Computed values

Within HSE06, the C_O–Ca_Hf pair in monoclinic HfO2 (P21/c, no. 14) (charge -1, spin 1/2, on the O site with 3 Hf at a mean 2.08 Å, about C1 symmetry, nucleus: Hf with 6 O at 2.03 to 2.28 Å and 1 C at 2.22 Å, 2.22 Å from the atom with the most spin) (remark: the isotropic part lacks core polarization) is found to have a ¹⁷⁷Hf principal hyperfine coupling constant (smallest in magnitude) of -17.3 MHz, a ¹⁷⁷Hf A-tensor eigenvalue of intermediate magnitude of -20.7 MHz and a principal component of A(¹⁷⁷Hf) with the largest absolute value of -22.0 MHz.